Computed values

Crystal  Space group  Case  Method  Remark  Result
Ni-Al compound Ni2Al3  #164  one B atom captured by the Al monovacancy, lowest of the inequivalent Al sites, B coordinated by 6 Ni and 6 Al, vacancy formation included, B referenced to α-rhombohedral B, removed Al referenced to the pure element  RPBE on rescaled r2SCAN geometries  not checked against measurements  heat of solution without zero-point correction 2.02 eV
Mo-Al compound Mo3Al  #223  Zn_Al, element-rich limits at μ_i = μ_i(pure element) or where a vacancy formation energy reaches zero, other compounds neglected  r²SCAN  not checked against measurements  solution energy of Zn under Mo-rich conditions, relative to bulk Zn -0.05 eV; solution energy of Zn under Al-rich conditions, relative to bulk Zn 0.97 eV